compound	space group	case	functional	remark	result
Ca₂OPo	#129	-	DFT (PBEsol)	doubtful	harmonic average of the effective mass of holes over crystal directions 0.565 mₑ
ScGe	#63	applied [001]–[100] shear of +3%	DFT (PBEsol)	-	lowest Γ-point phonon frequency excluding acoustic modes (imaginary reported as negative) 113.5 cm-1